## wurtzite CdTe (P63mc)
DFT (LDA) results
second-order elastic constant C$_{33}$: 77.22 GPa
second-order elastic constant C$_{44}$: 12.40 GPa
VRH Poisson's ratio: 0.352
speed of sound (longitudinal, polycrystalline): 3.302 km/s
polycrystalline transverse sound velocity: 1.579 km/s
Debye temperature from elastic wave velocities: 163.8 K
expt.: CdTe (F-43m): Debye temperature 164 K (from elastic constants); CdTe (zincblende, F-43m): Poisson's ratio 0.41, longitudinal speed of sound 3.35 km/s, transverse speed of sound 1.7 km/s (300 K)